DFT results

Task: estimate the transition-state theory on r2SCAN+rVV10 result for the reaction Si-F + NH3 → Si-NH2 + HF of one molecule with one Si-F bond in fluorine-doped silicate glass (SiOF) with 7 at% F (Si₃₆F₈O₆₈ supercell) (at one 1.58 Å bond picked for a low transition state, with the attacked Si bonded to F at 1.58, O at 1.60, O at 1.61 and O at 1.62 Å, and the leaving F to Si at 1.58 Å, the 1st of 2 such) (remark: not checked against measurements; the glass is a bond-switching model; other bonds change too; the highest of 2 saddles; rough, as the saddle's unstable mode wasn't resolved; no tunnelling or back reaction).
Answer: pre-exponential factor including the ZPE term at 25 °C (log10 of the value in s⁻¹) 14.4, common logarithm of the rate constant in s⁻¹ at T = 400 °C, given a molecule neighboring the bond 8.2, lg r at 400 °C (reaction frequency r per bond in s⁻¹, gas uptake equilibrated at 1 bar) 0.9, pre-exponential factor including the ZPE term at 400 °C (log10 of the value in s⁻¹) 13.3, common logarithm of the rate constant in s⁻¹ at T = 900 °C, given a molecule neighboring the bond 10.1 and lg r at 900 °C (reaction frequency r per bond in s⁻¹, gas uptake equilibrated at 1 bar) 2.5

Q: What does transition-state theory on r2SCAN+rVV10 give for the reaction Si-C + NH3 → Si-NH2 + H-C of one molecule with one Si-C bond in organosilicate glass (SiCOH) with CH2 as a quarter of its bridges (modelled as Si32C16O48H32) (at one 1.87 Å bond picked as typical, with the attacked Si bonded to 2 O and 2 C, and the leaving C to 2 H and 2 Si at angles of 108°, 108° and 120° to the bond) (remark: not checked against measurements; the glass is a bond-switching model; no tunnelling or back reaction)?
A: The pre-exponential factor including the ZPE term at 900 °C (log10 of the value in s⁻¹) is 12.5.

Q: What does transition-state theory on r2SCAN+rVV10 give for the reaction Si-O + HF → Si-F + H-O of one molecule with one Si-O bond in glassy SiO₂ (for one 1.63 Å Si–O bond chosen for its low-energy transition state, attacked Si coordinated by 4 O, leaving O by 2 Si, Si–O–Si angle 125°) (remark: not checked against measurements; a learned potential made the glass; no tunnelling or back reaction)?
A: The pre-exponential factor including the ZPE term at 25 °C (log10 of the value in s⁻¹) is 13.3, the common logarithm of the rate constant in s⁻¹ at T = 400 °C, given a molecule neighboring the bond is 5.7, the lg r at 400 °C (reaction frequency r per bond in s⁻¹, gas uptake equilibrated at 1 bar) is 2.3, the pre-exponential factor including the ZPE term at 400 °C (log10 of the value in s⁻¹) is 12.5, the common logarithm of the rate constant in s⁻¹ at T = 900 °C, given a molecule neighboring the bond is 8.3 and the lg r at 900 °C (reaction frequency r per bond in s⁻¹, gas uptake equilibrated at 1 bar) is 3.7.

Task: estimate the transition-state theory on r2SCAN+rVV10 result for the reaction Si-O + HF → Si-F + H-O of one molecule with one Si-O bond in glassy Hf₂Si₂O₅N₂ (at one 1.59 Å bond picked as typical, with the attacked Si bonded to 2 O and 2 N, and the leaving O to 1 Si and 1 Hf at an angle of 171° to the bond) (remark: not checked against measurements; a learned potential made the glass; other bonds change too; includes the molecule's move from another atom, where it may react more easily; rough, as the saddle's unstable mode wasn't resolved; the attacked bond doesn't fully break; no tunnelling or back reaction).
Answer: pre-exponential factor including the ZPE term at 25 °C (log10 of the value in s⁻¹) 12.4, pre-exponential factor including the ZPE term at 400 °C (log10 of the value in s⁻¹) 12.2 and pre-exponential factor including the ZPE term at 900 °C (log10 of the value in s⁻¹) 12.2

Task: estimate the transition-state theory on r2SCAN+rVV10 result for the reaction B-O + NH3 → B-NH2 + H-O of one molecule with one B-O bond in amorphous Si₂₈B₆P₄O₇₅ (BPSG, 3 B : 2 P : 14 Si) (for cleavage of one 1.36 Å bond chosen for its low final-state energy, with attack on B bound to 3 O and the leaving O bridging 1 B and 1 Si at 149°) (remark: not checked against measurements; the glass is a bond-switching model; no tunnelling or back reaction).
Answer: pre-exponential factor including the ZPE term at 900 °C (log10 of the value in s⁻¹) 13.7

Task: estimate the transition-state theory on r2SCAN+rVV10 result for the reaction Si-Si + H2 → Si-H + H-Si of one molecule with one Si-Si bond in amorphous Si₄₀C₄₄H₆₀ (SiC:H, [H] = 42 at.%) (at one 2.29 Å bond picked for a low transition state, with the attacked Si bonded to 2 C and 2 Si, and the leaving Si to 1 H, 2 C and 1 Si at angles of 94°, 107° and 116° to the bond) (remark: not checked against measurements; the glass is a bond-switching model; other bonds change too; no tunnelling or back reaction).
Answer: pre-exponential factor including the ZPE term at 25 °C (log10 of the value in s⁻¹) 12.7, common logarithm of the rate constant in s⁻¹ at T = 400 °C, given a molecule neighboring the bond 1.5, lg r at 400 °C (reaction frequency r per bond in s⁻¹, gas uptake equilibrated at 1 bar) -5.2, pre-exponential factor including the ZPE term at 400 °C (log10 of the value in s⁻¹) 12.2, common logarithm of the rate constant in s⁻¹ at T = 900 °C, given a molecule neighboring the bond 5.8 and lg r at 900 °C (reaction frequency r per bond in s⁻¹, gas uptake equilibrated at 1 bar) -0.2

Task: estimate the transition-state theory on r2SCAN+rVV10 result for the reaction Si-O + H2O → Si-OH + H-O of one molecule with one Si-O bond in glassy Na₂Si₂O₅ (one representative 1.58 Å bond forming angles of 92°, 108° and 132° at O, with 4 O ligands on the attacked Si and 1 Si and 3 Na on the leaving O) (remark: not checked against measurements; a learned potential made the glass; other bonds change too; includes the molecule's move from another atom, where it may react more easily; the attacked bond doesn't fully break; no tunnelling or back reaction).
Answer: pre-exponential factor including the ZPE term at 25 °C (log10 of the value in s⁻¹) 13.7, pre-exponential factor including the ZPE term at 400 °C (log10 of the value in s⁻¹) 13.2 and pre-exponential factor including the ZPE term at 900 °C (log10 of the value in s⁻¹) 13.0

Q: What does transition-state theory on r2SCAN+rVV10 give for the reaction Si-N + HCl → Si-Cl + H-N of one molecule with one Si-N bond in hydrogenated amorphous silicon carbon nitride (SiCN:H) with 39 at.% H (model composition Si₃₆N₂₂C₂₈H₅₄) (at one 1.77 Å bond picked for a low transition state, with the attacked Si bonded to 1 H, 1 N and 2 C, and the leaving N to 1 H and 2 Si at angles of 114° and 121° to the bond) (remark: not checked against measurements; the glass is a bond-switching model; the highest of 2 saddles; a higher saddle may lie on the way; no tunnelling or back reaction)?
A: The pre-exponential factor including the ZPE term at 25 °C (log10 of the value in s⁻¹) is 11.4, the common logarithm of the rate constant in s⁻¹ at T = 400 °C, given a molecule neighboring the bond is 9.5, the lg r at 400 °C (reaction frequency r per bond in s⁻¹, gas uptake equilibrated at 1 bar) is 5.7, the pre-exponential factor including the ZPE term at 400 °C (log10 of the value in s⁻¹) is 11.3, the common logarithm of the rate constant in s⁻¹ at T = 900 °C, given a molecule neighboring the bond is 10.2 and the lg r at 900 °C (reaction frequency r per bond in s⁻¹, gas uptake equilibrated at 1 bar) is 5.4.

Q: What does transition-state theory on r2SCAN+rVV10 give for the reaction La-O + NH3 → La-NH2 + H-O of one molecule with one La-O bond in glassy LaAlO₃ (single reaction site picked for a low TS: breaking bond 2.28 Å, first shell of attacked La 6 O, first shell of leaving O 3 La, angles to the bond at leaving atom 103° and 114°) (remark: not checked against measurements; a learned potential made the glass; other bonds change too; the attacked bond doesn't fully break; no tunnelling or back reaction)?
A: The pre-exponential factor including the ZPE term at 25 °C (log10 of the value in s⁻¹) is 15.2, the pre-exponential factor including the ZPE term at 400 °C (log10 of the value in s⁻¹) is 14.0 and the pre-exponential factor including the ZPE term at 900 °C (log10 of the value in s⁻¹) is 13.6.

Task: estimate the transition-state theory on r2SCAN+rVV10 result for the reaction P-O + HCl → P-Cl + H-O of one molecule with one P-O bond in phosphosilicate glass with one P to eight Si (modelled as Si32P4O74) (at one 1.57 Å bond picked as typical, with the attacked P bonded to 4 O, and the leaving O to 1 P and 1 Si at an angle of 134° to the bond) (remark: not checked against measurements; the glass is a bond-switching model; rough, as the saddle's unstable mode wasn't resolved; no tunnelling or back reaction).
Answer: pre-exponential factor including the ZPE term at 900 °C (log10 of the value in s⁻¹) 11.5

Q: What does transition-state theory on r2SCAN+rVV10 give for the reaction C=C + HF → C(F)-CH of one molecule with one C=C bond in hydrogenated a-C containing 36 atom % H (C₉₆H₅₄ supercell) (at one 1.32 Å bond picked as typical, with the attacked C bonded to 3 C, and the double bond's other C to 3 C at angles of 116° and 126° to the bond) (remark: not checked against measurements; the glass is a bond-switching model; no tunnelling or back reaction)?
A: The pre-exponential factor including the ZPE term at 900 °C (log10 of the value in s⁻¹) is 11.9.

Task: estimate the transition-state theory on r2SCAN+rVV10 result for the reaction Al-O + H2O → Al-OH + H-O of one molecule with one Al-O bond in glassy Al₃O₃N (one representative 1.79 Å bond, attacked Al coordinated by 2 O and 2 N, leaving O by 3 Al at 89° and 131° to that bond) (remark: not checked against measurements; a learned potential made the glass; other bonds change too; includes the molecule's move from another atom, where it may react more easily; rough, as the saddle's unstable mode wasn't resolved; the attacked bond doesn't fully break; no tunnelling or back reaction).
Answer: pre-exponential factor including the ZPE term at 25 °C (log10 of the value in s⁻¹) 13.3, pre-exponential factor including the ZPE term at 400 °C (log10 of the value in s⁻¹) 13.1 and pre-exponential factor including the ZPE term at 900 °C (log10 of the value in s⁻¹) 13.0

Task: estimate the transition-state theory on r2SCAN+rVV10 result for the reaction Si-H + H2O → Si-OH + H2 of one molecule with one Si-H bond in amorphous Si₅₂N₅₆H₁₆ (a model of Si-rich SiN:H at 13 at.% H concentration) (at one 1.49 Å bond picked for a low transition state and for a low product, with the attacked Si bonded to 2 H and 2 N, and the leaving H to 1 Si) (remark: not checked against measurements; the glass is a bond-switching model; no tunnelling or back reaction).
Answer: pre-exponential factor including the ZPE term at 900 °C (log10 of the value in s⁻¹) 12.7

Q: What does transition-state theory on r2SCAN+rVV10 give for the reaction Si-CH3 + HCl → Si-Cl + CH4 of one molecule with one Si-CH3 bond in Si₂₂C₂₂O₃₃H₆₆ model of organosilicate glass (SiCOH) with a methyl-to-silicon ratio of 1 (single site chosen for a low-energy product: bond length 1.85 Å, Si under attack with 2 O and 2 C neighbors, departing C with 3 H and 1 Si neighbors and angles to the bond of 110°, 111° and 112°) (remark: not checked against measurements; the glass is a bond-switching model; no tunnelling or back reaction)?
A: The pre-exponential factor including the ZPE term at 25 °C (log10 of the value in s⁻¹) is 12.4, the common logarithm of the rate constant in s⁻¹ at T = 400 °C, given a molecule neighboring the bond is 2.0, the lg r at 400 °C (reaction frequency r per bond in s⁻¹, gas uptake equilibrated at 1 bar) is -5.4, the pre-exponential factor including the ZPE term at 400 °C (log10 of the value in s⁻¹) is 12.3, the common logarithm of the rate constant in s⁻¹ at T = 900 °C, given a molecule neighboring the bond is 6.3 and the lg r at 900 °C (reaction frequency r per bond in s⁻¹, gas uptake equilibrated at 1 bar) is -0.7.

Q: What does transition-state theory on r2SCAN+rVV10 give for the reaction Si-C + NH3 → Si-NH2 + H-C of one molecule with one Si-C bond in Si₂₈B₂₄N₅₄C₈H₁₀ model of amorphous SiBCN with 8 at.% hydrogen (scission of a representative 1.81 Å bond, with 2 N and 2 C around the attacked silicon and 2 B and 2 Si around the leaving carbon, whose other bonds lie 81°, 104° and 132° from it) (remark: not checked against measurements; the glass is a bond-switching model; other bonds change too; the attacked bond doesn't fully break; no tunnelling or back reaction)?
A: The pre-exponential factor including the ZPE term at 25 °C (log10 of the value in s⁻¹) is 11.9, the pre-exponential factor including the ZPE term at 400 °C (log10 of the value in s⁻¹) is 11.1 and the pre-exponential factor including the ZPE term at 900 °C (log10 of the value in s⁻¹) is 10.8.

Q: What does transition-state theory on r2SCAN+rVV10 give for the reaction Ti-O + H2O → Ti-OH + H-O of one molecule with one Ti-O bond in glassy TiSi₂O₆ (for a representative 1.79 Å bond between the Ti under attack (bound to 4 O) and the leaving-group O (bound to 1 Si and 1 Ti, bond angle 165°)) (remark: not checked against measurements; a learned potential made the glass; other bonds change too; the attacked bond doesn't fully break; no tunnelling or back reaction)?
A: The pre-exponential factor including the ZPE term at 25 °C (log10 of the value in s⁻¹) is 13.5, the pre-exponential factor including the ZPE term at 400 °C (log10 of the value in s⁻¹) is 13.1 and the pre-exponential factor including the ZPE term at 900 °C (log10 of the value in s⁻¹) is 13.0.

Q: What does transition-state theory on r2SCAN+rVV10 give for the reaction Ge-S + H2O → Ge-OH + H-S of one molecule with one Ge-S bond in amorphous GeS2 (at one 2.14 Å bond picked for a low transition state and for a low product, with the attacked Ge bonded to 3 S, and the leaving S to 2 Ge at an angle of 100° to the bond) (remark: not checked against measurements; a learned potential made the glass; the attacked bond doesn't fully break; no tunnelling or back reaction)?
A: The pre-exponential factor including the ZPE term at 900 °C (log10 of the value in s⁻¹) is 13.5.

Task: estimate the transition-state theory on r2SCAN+rVV10 result for the reaction Si-C + NH3 → Si-NH2 + H-C of one molecule with one Si-C bond in hydrogen-free a-SiOC containing 9 at.% carbon (Si₄₂C₁₀O₆₄ cell) (single typical site, bond length 1.97 Å, target Si coordination: 3 O and 1 C, leaving C coordination: 4 Si, angles to the bond at C: 100°, 110°, 111°) (remark: not checked against measurements; the glass is a bond-switching model; other bonds change too; includes the molecule's move from another atom, where it may react more easily; rough, as the saddle's unstable mode wasn't resolved; no tunnelling or back reaction).
Answer: pre-exponential factor including the ZPE term at 25 °C (log10 of the value in s⁻¹) 12.3, common logarithm of the rate constant in s⁻¹ at T = 400 °C, given a molecule neighboring the bond -2.1, pre-exponential factor including the ZPE term at 400 °C (log10 of the value in s⁻¹) 12.4, common logarithm of the rate constant in s⁻¹ at T = 900 °C, given a molecule neighboring the bond 4.1 and pre-exponential factor including the ZPE term at 900 °C (log10 of the value in s⁻¹) 12.4

Q: What does transition-state theory on r2SCAN+rVV10 give for the reaction Mg-O + H2O → Mg-OH + H-O of one molecule with one Mg-O bond in glassy MgSiO₃ (at one 1.97 Å bond picked for a low transition state and for a low product, with the attacked Mg bonded to 4 O, and the leaving O to 1 Si and 2 Mg at angles of 91° and 141° to the bond) (remark: not checked against measurements; a learned potential made the glass; other bonds change too; rough, as the saddle's unstable mode wasn't resolved; the attacked bond doesn't fully break; a higher saddle may lie on the way; no tunnelling or back reaction)?
A: The pre-exponential factor including the ZPE term at 25 °C (log10 of the value in s⁻¹) is 12.9, the pre-exponential factor including the ZPE term at 400 °C (log10 of the value in s⁻¹) is 12.8 and the pre-exponential factor including the ZPE term at 900 °C (log10 of the value in s⁻¹) is 12.8.

Task: estimate the transition-state theory on r2SCAN+rVV10 result for the reaction Si-O + NH3 → Si-NH2 + H-O of one molecule with one Si-O bond in amorphous Si2N2O (at one 1.67 Å bond picked for a low product, with the attacked Si bonded to 2 O and 2 N, and the leaving O to 2 Si at an angle of 89° to the bond) (remark: not checked against measurements; a learned potential made the glass; a higher saddle may lie on the way; no tunnelling or back reaction).
Answer: pre-exponential factor including the ZPE term at 25 °C (log10 of the value in s⁻¹) 15.4, common logarithm of the rate constant in s⁻¹ at T = 400 °C, given a molecule neighboring the bond -0.3, lg r at 400 °C (reaction frequency r per bond in s⁻¹, gas uptake equilibrated at 1 bar) -13.7, pre-exponential factor including the ZPE term at 400 °C (log10 of the value in s⁻¹) 14.1, common logarithm of the rate constant in s⁻¹ at T = 900 °C, given a molecule neighboring the bond 5.5 and lg r at 900 °C (reaction frequency r per bond in s⁻¹, gas uptake equilibrated at 1 bar) -5.8

Q: What does transition-state theory on r2SCAN+rVV10 give for the reaction Si-CH3 + H2 → Si-H + CH4 of one molecule with one Si-CH3 bond in Si₃₀C₁₀O₅₅H₃₀ supercell representing OSG (SiCOH) with 1 terminal methyl per 3 Si (a single 1.84 Å bond, picked for its low TS energy, between the attacked Si (bound to 3 O, 1 C) and the leaving C (bound to 3 H, 1 Si, angles to the bond 109°, 110°, 115°)) (remark: not checked against measurements; the glass is a bond-switching model; other bonds change too; no tunnelling or back reaction)?
A: The pre-exponential factor including the ZPE term at 25 °C (log10 of the value in s⁻¹) is 9.2, the common logarithm of the rate constant in s⁻¹ at T = 400 °C, given a molecule neighboring the bond is -12.6, the lg r at 400 °C (reaction frequency r per bond in s⁻¹, gas uptake equilibrated at 1 bar) is -15.5, the pre-exponential factor including the ZPE term at 400 °C (log10 of the value in s⁻¹) is 9.3, the common logarithm of the rate constant in s⁻¹ at T = 900 °C, given a molecule neighboring the bond is -3.4 and the lg r at 900 °C (reaction frequency r per bond in s⁻¹, gas uptake equilibrated at 1 bar) is -6.2.

Q: What does transition-state theory on r2SCAN+rVV10 give for the reaction Si-CH3 + NH3 → Si-NH2 + CH4 of one molecule with one Si-CH3 bond in porous organosilicate glass (SiCOH) with two methyl groups to three Si (modelled as Si27C18O45H54) (at one 1.84 Å bond picked as typical, with the attacked Si bonded to 3 O and 1 C, and the leaving C to 3 H and 1 Si at angles of 111°, 111° and 112° to the bond) (remark: not checked against measurements; the glass is a bond-switching model; no tunnelling or back reaction)?
A: The pre-exponential factor including the ZPE term at 25 °C (log10 of the value in s⁻¹) is 12.7, the common logarithm of the rate constant in s⁻¹ at T = 400 °C, given a molecule neighboring the bond is -7.2, the lg r at 400 °C (reaction frequency r per bond in s⁻¹, gas uptake equilibrated at 1 bar) is -11.0, the pre-exponential factor including the ZPE term at 400 °C (log10 of the value in s⁻¹) is 11.6, the common logarithm of the rate constant in s⁻¹ at T = 900 °C, given a molecule neighboring the bond is 0.5 and the lg r at 900 °C (reaction frequency r per bond in s⁻¹, gas uptake equilibrated at 1 bar) is -3.8.

Task: estimate the transition-state theory on r2SCAN+rVV10 result for the reaction Si-N + HF → Si-F + H-N of one molecule with one Si-N bond in amorphous SiN:H containing 20 at.% hydrogen (modeled as Si₄₄N₆₂H₂₆) (single typical site: bond length 1.76 Å, Si under attack with 4 N neighbors, departing N with 3 Si neighbors and angles to the bond of 120° and 122°) (remark: not checked against measurements; the glass is a bond-switching model; the highest of 2 saddles; rough, as the saddle's unstable mode wasn't resolved; the attacked bond doesn't fully break; a higher saddle may lie on the way; no tunnelling or back reaction).
Answer: pre-exponential factor including the ZPE term at 25 °C (log10 of the value in s⁻¹) 11.9, common logarithm of the rate constant in s⁻¹ at T = 400 °C, given a molecule neighboring the bond 5.0, lg r at 400 °C (reaction frequency r per bond in s⁻¹, gas uptake equilibrated at 1 bar) 0.3, pre-exponential factor including the ZPE term at 400 °C (log10 of the value in s⁻¹) 12.2, common logarithm of the rate constant in s⁻¹ at T = 900 °C, given a molecule neighboring the bond 8.2 and lg r at 900 °C (reaction frequency r per bond in s⁻¹, gas uptake equilibrated at 1 bar) 2.3

Q: What does transition-state theory on r2SCAN+rVV10 give for the reaction Ti-O + H2 → Ti-H + H-O of one molecule with one Ti-O bond in glassy TiO₂ (single representative site, r(Ti–O) = 2.22 Å, 6 O on the attacked Ti, 4 Ti on the leaving O, angles to the bond 101°/109°/141°) (remark: not checked against measurements; a learned potential made the glass; other bonds change too; reducing the cations instead may be far more favourable; no tunnelling or back reaction)?
A: The pre-exponential factor including the ZPE term at 25 °C (log10 of the value in s⁻¹) is 13.1, the pre-exponential factor including the ZPE term at 400 °C (log10 of the value in s⁻¹) is 12.7 and the pre-exponential factor including the ZPE term at 900 °C (log10 of the value in s⁻¹) is 12.5.

Q: What does transition-state theory on r2SCAN+rVV10 give for the reaction Si-O + HF → Si-F + H-O of one molecule with one Si-O bond in a-SiOₓ (x = 1.5, Si₄₄O₆₆ model) (one site chosen for a low TS energy: bond length 1.66 Å, Si under attack bound to 3 O and 1 Si, departing O bound to 2 Si, ∠Si–O–Si = 121°) (remark: not checked against measurements; the glass is a bond-switching model; the highest of 2 saddles; no tunnelling or back reaction)?
A: The pre-exponential factor including the ZPE term at 25 °C (log10 of the value in s⁻¹) is 13.4, the common logarithm of the rate constant in s⁻¹ at T = 400 °C, given a molecule neighboring the bond is 7.1, the lg r at 400 °C (reaction frequency r per bond in s⁻¹, gas uptake equilibrated at 1 bar) is 4.1, the pre-exponential factor including the ZPE term at 400 °C (log10 of the value in s⁻¹) is 12.6, the common logarithm of the rate constant in s⁻¹ at T = 900 °C, given a molecule neighboring the bond is 9.2 and the lg r at 900 °C (reaction frequency r per bond in s⁻¹, gas uptake equilibrated at 1 bar) is 4.8.

Q: What does transition-state theory on r2SCAN+rVV10 give for the reaction Si-O + H2 → Si-H + H-O of one molecule with one Si-O bond in glassy HfSiO₄ (one scissile bond (1.62 Å, chosen for a low TS), attacked Si center bound to 4 O, leaving-group O to 1 Si and 2 Hf at 98° and 155° to the scissile bond) (remark: not checked against measurements; a learned potential made the glass; other bonds change too; the attacked bond doesn't fully break; no tunnelling or back reaction)?
A: The pre-exponential factor including the ZPE term at 25 °C (log10 of the value in s⁻¹) is 13.0, the pre-exponential factor including the ZPE term at 400 °C (log10 of the value in s⁻¹) is 12.6 and the pre-exponential factor including the ZPE term at 900 °C (log10 of the value in s⁻¹) is 12.4.

Q: What does transition-state theory on r2SCAN+rVV10 give for the reaction B-N + H2 → B-H + H-N of one molecule with one B-N bond in sp²-bonded a-BN (single reaction site chosen for low E_TS and low E_product, 1.51 Å bond, first shell of attacked B: 3 N, of leaving N: 3 B, θ at N = 105° and 135° relative to the bond) (remark: not checked against measurements; the glass is a bond-switching model; the highest of 3 saddles; no tunnelling or back reaction)?
A: The pre-exponential factor including the ZPE term at 900 °C (log10 of the value in s⁻¹) is 12.7.

Q: What does transition-state theory on r2SCAN+rVV10 give for the reaction Si-N + H2 → Si-H + H-N of one molecule with one Si-N bond in glassy Si₃N₄ (attack at Si 4-fold coordinated by N, leaving N 2-fold coordinated by Si with a 113° bond angle, one 1.66 Å bond chosen for low TS and product energies) (remark: not checked against measurements; a learned potential made the glass; the attacked bond doesn't fully break; no tunnelling or back reaction)?
A: The pre-exponential factor including the ZPE term at 900 °C (log10 of the value in s⁻¹) is 13.5.

Task: estimate the transition-state theory on r2SCAN+rVV10 result for the reaction Si-O + HCl → Si-Cl + H-O of one molecule with one Si-O bond in amorphous SiO2 with one OH group to six Si (modelled as Si36O75H6) (at one 1.6 Å bond picked as typical, with the attacked Si bonded to 4 O, and the leaving O to 2 Si at an angle of 150° to the bond) (remark: not checked against measurements; the glass is a bond-switching model; no tunnelling or back reaction).
Answer: pre-exponential factor including the ZPE term at 25 °C (log10 of the value in s⁻¹) 10.6, common logarithm of the rate constant in s⁻¹ at T = 400 °C, given a molecule neighboring the bond -4.7, lg r at 400 °C (reaction frequency r per bond in s⁻¹, gas uptake equilibrated at 1 bar) -8.3, pre-exponential factor including the ZPE term at 400 °C (log10 of the value in s⁻¹) 10.9, common logarithm of the rate constant in s⁻¹ at T = 900 °C, given a molecule neighboring the bond 2.0 and lg r at 900 °C (reaction frequency r per bond in s⁻¹, gas uptake equilibrated at 1 bar) -2.6

Task: estimate the transition-state theory on r2SCAN+rVV10 result for the reaction Ga-O + H2O → Ga-OH + H-O of one molecule with one Ga-O bond in glassy Ga₂O₃ (single typical site: bond length 1.84 Å, Ga under attack with 5 O neighbors, departing O with 3 Ga neighbors and angles to the bond of 99° and 129°) (remark: not checked against measurements; a learned potential made the glass; other bonds change too; includes the molecule's move from another atom, where it may react more easily; the attacked bond doesn't fully break; no tunnelling or back reaction).
Answer: pre-exponential factor including the ZPE term at 25 °C (log10 of the value in s⁻¹) 14.8, pre-exponential factor including the ZPE term at 400 °C (log10 of the value in s⁻¹) 13.9 and pre-exponential factor including the ZPE term at 900 °C (log10 of the value in s⁻¹) 13.7

Task: estimate the transition-state theory on r2SCAN+rVV10 result for the reaction Si-O + H2O → Si-OH + H-O of one molecule with one Si-O bond in glassy Si₄O₅N₂ (at one Si–O–Si linkage of 91°, 1.65 Å breaking bond selected for a low-energy saddle point, target Si bonded to 2 O and 2 N, leaving O to 2 Si) (remark: not checked against measurements; a learned potential made the glass; the highest of 2 saddles; no tunnelling or back reaction).
Answer: pre-exponential factor including the ZPE term at 25 °C (log10 of the value in s⁻¹) 14.3, common logarithm of the rate constant in s⁻¹ at T = 400 °C, given a molecule neighboring the bond 11.7, lg r at 400 °C (reaction frequency r per bond in s⁻¹, gas uptake equilibrated at 1 bar) 4.8, pre-exponential factor including the ZPE term at 400 °C (log10 of the value in s⁻¹) 13.6, common logarithm of the rate constant in s⁻¹ at T = 900 °C, given a molecule neighboring the bond 12.3 and lg r at 900 °C (reaction frequency r per bond in s⁻¹, gas uptake equilibrated at 1 bar) 4.7

Q: What does transition-state theory on r2SCAN+rVV10 give for the reaction Si-O + H2O → Si-OH + H-O of one molecule with one Si-O bond in borosilicate glass with an atomic ratio B:Si = 4:15 (modeled as Si₃₀B₈O₇₂) (attack at the Si of one SiO4 unit, 1.62 Å bond taken as typical, leaving O shared by 2 Si with a bridging angle of 136°) (remark: not checked against measurements; the glass is a bond-switching model; the highest of 2 saddles; rough, as the saddle's unstable mode wasn't resolved; no tunnelling or back reaction)?
A: The pre-exponential factor including the ZPE term at 900 °C (log10 of the value in s⁻¹) is 12.3.